Calculated properties

According to DFT (r2SCAN), the N_i–S_C pair in 4H-carborundum (4H polytype, charge -1, on the C site with 4 Si at 1.88 to 1.90 Å) (remark: such values missed their lab check) has a mean C 1s BE shift vs. defect-free bulk in the initial-state approximation (2 atoms 2.7 Å from the defect centre, lower-valued of 2 groups at this distance) of -1.11 eV, an initial-state C 1s core-level binding energy shift relative to the pristine crystal, averaged over 2 atoms at 2.7 Å from the defect center (higher value of 2 inequivalent site types at that distance) of -1.04 eV, a ΔE_B(C 1s) w.r.t. perfect bulk (initial-state approx., 1 atom, 3.6 Å from defect center) of -1.18 eV, an average change in carbon 1s binding energy from its perfect-crystal value for 2 atoms 3.8 Å from the defect center (initial-state approximation) of -0.06 eV, a ΔE_B(C 1s) w.r.t. perfect bulk (initial-state approx., 1 atom, 4.1 Å from defect center) of -0.13 eV and an average change in carbon 1s binding energy from its perfect-crystal value for 2 atoms 4.6 Å from the defect center (initial-state approximation) of -0.69 eV.